DFT results

In substituting for Cu (site 1 of 2) in kesterite Cu2ZnGeS4 [I-4] (1 in 8) was studied in optB88-vdW, where its substitutional energy equals 1.03 eV.

monoclinic BeS2Zn(11-20) surface [Cm] (film 5.4 angstroms in thickness) was studied in HSE, where its E_vac − E_VBM equals 6.94 eV.

A neutral Zn-on-Ir antisite in orthorhombic IrYZn [Cmcm] (36-atom host supercell) was studied in r2SCAN+SOC, where its DOS near E_F (about ±0.4 eV) equals 0.465 states/eV per atom.

Within HSE, a nanosheet of rhombohedral PtSe2 [R-3m] (1-layer slab) is found to have an E_vac − E_VBM of 6.02 eV.

A W-on-Ti substitution (site 3 of 3) in monoclinic PtSi4Ti3 [Pm] (1 in every 12 substituted) was studied in SevenNet-l3i5 (machine-learned potential), where its substitutional energy equals 1.13 eV.

Within HSE, tetragonal RhSnTa4 [I422] is found to have a computed band gap E_g of 0.00 eV.

Within r²SCAN, the (11-20) surface of Co2Pd2Ni [R3m] (3.9 Å film) (remark: doubtful: it includes the strain energy of another functional's geometry) is found to have a surface energy γ of 1.89 J/m2.

Neutral N at an interstitial site in rhombohedral CoTa2V3 [R-3m] (vs. pure elements, 24 atoms/cell) was studied in r²SCAN, where its formation enthalpy equals -0.82 eV.

Within N12, the (10-11) surface of IrRh4 [R-3m] (4.6 Å film) is found to have an E_vac − E_F of 4.84 eV.

Within HSE, Sr2Zn4AlSn3 [P-4m2] is found to have a mean atomic volume of 23.6 Å³/atom.

wolframite-type FeMoO4(001) surface (film 9.8 angstroms in thickness) was studied in r²SCAN, where its DOS near E_F (about ±0.2 eV) equals 0.211 states/eV per atom, its spin polarization P close to the Fermi level equals -100 % and its highest spin moment of any atom equals 3.728 μ_B.

triclinic AlGaMgS3Te [P1] was studied in HSE, where its heat of formation equals -1.02 eV per atom.